Calculated properties

formula	symmetry	case	method	remark	result	observed
Sn5SSe5Te4	#156	-	vdW-DF-C09	-	density of electronic states g(E) within roughly 0.4 eV on either side of the Fermi level 0.298 states/eV per atom	-
AlSn5Co6	#65	-	r²SCAN	-	d_max from Co to its first coordination shell 3.163 Å	-
CuRhF6	R-3	-	r²SCAN	-	lattice parameter a 4.848 Å; unit-cell parameter c 13.49 Å; volumetric mass density 5.087 g/cm^3; mean distance to the closest neighbouring atom 1.943 Å	-
AlSnFe	#107	-	PET-OMat-S (machine-learned potential)	-	lowest optical phonon frequency at Γ (imaginary shown as negative) 137.4 1/cm	-
Ni3Pt5Fe2	#12	-	BEEF-vdW	-	calculated energy gap 0.00 eV	-
GaIn2SbAs4	#121	on the lattice of In2GaAlAs4	r2SCAN+SOC	-	density of electronic states g(E) within roughly 0.2 eV on either side of the Fermi level 0.236 states/eV per atom	-
Mo2VHfN4	#156	+1% biaxial strain in the (0001) plane, other dimensions held	r²SCAN	-	mean distance to the closest neighbouring atom 2.165 Å; minimum first-shell coordination distance d_min of N 2.092 Å; d_max from N to its first coordination shell 2.261 Å	-
NbCrSrBaO6	#216	spins ferromagnetic	PBEsol+SOC	-	magnetization M 0.30 μB/atom	-
InB3P3As	#8	-	SevenNet-0 (machine-learned potential)	-	mean atomic volume 14.8 Å^3/atom	-
NiPd2CoFe4	#139	-	EAM (force field)	-	G_VRH 48.75 GPa; VRH Young's modulus 132.2 GPa; single-crystal elastic constant C11 244.2 GPa; single-crystal elastic constant C12 75.98 GPa; single-crystal elastic constant C13 137.4 GPa; single-crystal elastic constant C33 185.6 GPa	-
tetragonal IrTi	-	-2.4% uniaxial strain along [001], other dimensions held	TPSS	-	calculated energy gap 0.00 eV	unstrained IrTi (phase not stated): band gap = 0 eV (a metal, no gap)
Ta3TiW2C3	P3m1	-	MACE-MPA-0 (machine-learned potential)	doubtful: the cell is unstable against strain in DFT	bulk modulus B0 255 GPa	-
Pb2CdSnTe4	P4mm	P4mm order with 29% unlike pairs	PET-MAD-S 1.6 (machine-learned potential)	-	mean atomic volume 32.8 Å^3/atom	-
GaIn2PAs2	#119	-	LDA	without LO-TO splitting	highest Γ-point phonon frequency 322 1/cm	-
Cu6SrF8	#148	+2.25% biaxial strain in the (0001) plane, other dimensions held	HSE06	-	calculated Eg^dir 1.955 eV	-
C12H16NiO2S8	#2	at 2 GPa	rVV10	-	lowest optical phonon frequency at Γ (imaginary shown as negative) 58.92 1/cm	-
Zn3Mg2O5	#44	-	r²SCAN	-	ΔEf -2.16 eV/atom	-
TaZrSi	#189	-	SevenNet-l3i5 (machine-learned potential)	-	G_VRH 46.08 GPa; VRH Young's modulus 125.6 GPa; single-crystal elastic constant C11 227.5 GPa; single-crystal elastic constant C12 127.7 GPa; single-crystal elastic constant C13 129.6 GPa; single-crystal elastic constant C33 168.3 GPa	-
IrBaGeO6	#149	+2% biaxial strain in the (0001) plane, other dimensions held	vdW-DF-C09	-	density of electronic states g(E) within roughly 0.2 eV on either side of the Fermi level 0.677 states/eV per atom; electron spin polarization in an energy window around EF 33.01 %; largest single-site spin moment (m_max) 0.750 μ_B	-
In3AlRh2Cu2Fe4Hf4	#42	+1% biaxial strain in the (001) plane	r²SCAN	doubtful	largest single-site spin moment (m_max) 2.208 μ_B; E_strain 2.099 meV atom⁻¹; average in-plane stress (σxx + σyy)/2 (tensile > 0) 2.059 GPa	-
Ru3Ag2Cu2	I4mm	-	PBEsol	-	mean atomic volume 13.8 Å^3/atom	-
lanthanum aluminum germanide	#187	-	PBEsol	-	density of electronic states g(E) within roughly 0.2 eV on either side of the Fermi level 0.190 states/eV per atom; mean magnitude of the group velocity on the Fermi surface 3.541 10⁵ m/s	-
AgAu2Sn4	R-3m	-	PBEsol	-	bulk modulus B0 80 GPa	-
ScTiCu4In2	I4mm	-	SevenNet-l3i5 (machine-learned potential)	-	ΔEf -0.12 eV/atom	-